Meep, on r2SCAN gives AgCu4Tm (F-43m) (gap: HSE06, wavelength: 225, period: 100, width: 30, height: 150) a wire-grid extinction ratio at 225 nm of 22.6 dB and a wire-grid transmittance at 225 nm of 38 %.